compound; symmetry; case; functional; remark; result; experiment
Ta2Mn3Ge; R-3m; -; HSE12s; -; "DOS near EF (about ±0.4 eV) 0.658 states/eV per atom; electron spin polarization in an energy window around EF 14.76 %; max. atomic spin moment ms 3.931 μ_B"; -
tetragonal LaRu2Zn2C; P4/mmm, No. 123; silicon-on-carbon substitution (Si_C), 1 in 4; PBEsol; -; energy of substitution -0.2 eV; -
stannite Cu2CdGeTe4; -; nickel-on-cadmium substitution (Ni_Cd), 1 in 4; MACE-MPA-0 (machine-learned potential); -; energy of substitution 1.0 eV; -
La4NiGa3; Pmm2; Y substituting for La (9-fold site), 1 in 16; r²SCAN+SOC; -; DOS near EF (about ±0.4 eV) 0.891 states/eV per atom; -
SnI2O6F2; -; two-dimensional crystal; HLE16; -; ionization energy 9.4 eV; -
In2Al5P3As4; P1; -; PBEsol; -; "cell length a 4.033 Å; b 4.034 Å; c-axis lattice parameter 23.17 Å"; -
tetragonal LaRhNiAl2; P4/nmm, No. 129; (100) face, 8.5 Å film; HSEsol; -; work function φ 3.7 eV; -
tetragonal HfAgGe2; P4/nmm, No. 129; -; TASK; -; DOS near EF (about ±0.2 eV) 0.361 states/eV per atom; -
hexagonal W2Fe3Si; P63/mmc, No. 194; (10-10) face, 12.2 Å film; HSE06; doubtful: it includes the strain energy of another functional's geometry; surface formation energy 3.2 J/m²; -
monoclinic Mn2Pd6Ag; C2/m, No. 12; (100) face, 4.1 Å film; PBEsol; not the ground state; net spin moment 1.1 μ_B/atom; -
tetragonal Pt2CuAl3; P-4m2, No. 115; gallium-on-aluminum substitution (Ga_Al) (next to 4 Pt), 1 in 12; HSE06; -; energy of substitution 0.4 eV; -
orthorhombic Ti3Nb3Si4; Amm2, No. 38; manganese-on-titanium substitution (Mn_Ti) (6-fold site), 1 in 9; HSE06; -; "DOS near EF (about ±0.4 eV) 0.286 states/eV per atom; electron spin polarization in an energy window around EF 11.00 %; net magnetic moment of the simulation cell (spin only) 2.823 μ_B; max. atomic spin moment ms 3.595 μ_B"; -
orthorhombic Sc3TiN4; Cmmm, No. 65; neutral nitrogen-site vacancy (V_N) (next to 4 Sc and 2 Ti), 32-atom cell; HSE06; -; DOS near EF (about ±0.4 eV) 0.186 states/eV per atom; -
cubic PbIn2O4; Fd-3m, No. 227; -; LDA; doubtful: it includes the strain energy of another functional's geometry; heat of formation -1.7 eV per atom; -
tetragonal AgCuHgSiS4; I-4, No. 82; -; LDA; doubtful: the gap is so narrow that the bands may be inverted; mh* (harmonic average over directions) 0.229 m0; -
orthorhombic ordered Hf0.5Zr0.5Cu3; Pmm2, No. 25; neutral copper-site vacancy (V_Cu) (site 3 of 4), 32-atom cell; r2SCAN; -; DOS near EF (about ±0.4 eV) 0.496 states/eV per atom; -
tetragonal YTaGe; I4/mmm, No. 139; neutral tantalum interstitial (Ta_i), 30-atom cell; r2SCAN; -; DOS near EF (about ±0.4 eV) 0.646 states/eV per atom; -
orthorhombic SrSnO3; Pnma; -; vdW-DF-cx; -; "computed largest eigenvalue gap in the neighborhood of the Fermi level 1.839 eV; computed energy gap between occupied and unoccupied states 1.839 eV"; band gap = 3.93 eV
rhombohedral Sc8N5; R-3m, No. 166; -; r²SCAN-L; -; DOS near EF (about ±0.4 eV) 0.450 states/eV per atom; -
Sc2Pt4Zn3; C2/m; -; rSCAN; -; DOS near EF (about ±0.4 eV) 0.317 states/eV per atom; -
Ra2ScWO6; Fm-3m; neutral Ra vacancy, 40-atom cell; r2SCAN; -; "mean outward NN displacement Δr around the defect 0.042 Å; maximum host-atom displacement Δr_max 0.053 Å"; -
orthorhombic Ru2PtGa3; Cmmm, No. 65; -; WC; doubtful: it includes the strain energy of another functional's geometry; heat of formation -0.5 eV per atom; -
ScZrRuFe; F-43m; Hf substituting for Zr, 1 in 8; HSE06; -; energy of substitution -0.2 eV; -
KAg2VO4; I-42m; neutral V-on-Ag antisite, 32-atom cell; r2SCAN; -; "mean outward NN displacement Δr around the defect -0.410 Å; maximum host-atom displacement Δr_max 0.426 Å"; -
Co8SiGe3; Pm; -; HSE06; -; computed energy band gap 0.0 eV; -
monoclinic MgPd7Sb2As2; C2/m, No. 12; -; PET-MAD-S 1.6 (machine-learned potential); -; min. optical phonon freq. at Γ (imag. as negative) 30.11 cm^-1; -
NiAu2; -; (001) film, about 13 Å thick, with Cu for the outermost Au; LDA; -; "DOS near EF (about ±0.2 eV) 0.927 states/eV per atom; electron spin polarization in an energy window around EF -33.74 %; max. atomic spin moment ms 0.252 μ_B"; -
rhombohedral gallium phosphide; R-3m, No. 166; (0001) face, 19.1 Å film; r2SCAN; -; "mean nearest-neighbour (NN) spacing 2.302 Å; extent of the slab's atomic coordinates along the surface normal 16.75 Å; shortest interatomic distance d_min 2.206 Å"; -
TaTi3C4; Cmmm; neutral C vacancy (next to 1 Ta and 5 Ti), 48-atom cell; PBEsol; -; DOS near EF (about ±0.4 eV) 0.241 states/eV per atom; -
rhombohedral Sc2Ge3S3Te3; R3m, No. 160; -; rVV10; -; DOS near EF (about ±0.4 eV) 0.309 states/eV per atom; -
diamond-cubic germanium; Fd-3m, No. 227; molybdenum at a substitutional site (Mo_Ge), 1 in 54; r2SCAN; -; "net magnetic moment of the simulation cell (spin only) 2 μ_B; max. atomic spin moment ms 1.523 μ_B"; -
CrB-type NbB; Cmcm; O substituting for B, 1 in 14; PBEsol; -; DOS near EF (about ±0.4 eV) 0.307 states/eV per atom; -